Computed values

| Compound | System | Functional | Remark | log10 of the site-normalised net rate (s⁻¹) at 150 °C, parallel reactions not considered | log10 of the site-normalised net rate (s⁻¹) at 250 °C, parallel reactions not considered | log10 of the site-normalised net rate (s⁻¹) at 350 °C, parallel reactions not considered |
|---|---|---|---|---|---|---|
| amorphous HfO2 with 6.7 OH per nm² | reaction O-H* + HfCpCl3 → O-HfCl3* + CpH (HfCpCl3 = trichloro(cyclopentadienyl)hafnium) at a full inhibitor layer of acetylacetone (enol) (bound by Hacac + OH* → C5H7O2* + H2O; 3.3 per nm²), less one molecule per cell,, 1.19 nm² cell, gas at 10 Pa | transition-state theory on optB88-vdW//r2SCAN+rVV10 | not checked against measurements; one patch of a glass that a learned potential made; with estimated vibrations | -9.8 | -8.3 | -7.3 |